{"formula": "Sr3As2P", "sg": "No. 189", "xc": "MACE-MPA-0 (machine-learned potential)", "B0 [GPa]": 42}
{"formula": "NiPd5Si3", "sg": "No. 38", "xc": "MACE-MPA-0 (machine-learned potential)", "B0 [GPa]": 165}
{"formula": "Y3Ge2Si2", "sg": "No. 12", "xc": "PET-OMat-S (machine-learned potential)", "B0 [GPa]": 79}
{"formula": "MgAgPdZn", "sg": "No. 47", "xc": "PET-OMat-S (machine-learned potential)", "B0 [GPa]": 92}
{"formula": "BaCdCu4O6", "sg": "No. 12", "xc": "MACE-MPA-0 (machine-learned potential)", "B0 [GPa]": 88}
{"formula": "Sr4PSbI2", "sg": "No. 10", "xc": "DFT (r2SCAN)", "B0 [GPa]": 27}
{"formula": "Ti5Pd", "sg": "No. 123", "xc": "DFT-PBEsol", "B0 [GPa]": 131}
{"formula": "ThPbBr6", "sg": "No. 163", "xc": "MACE-MPA-0 (machine-learned potential)", "B0 [GPa]": 13}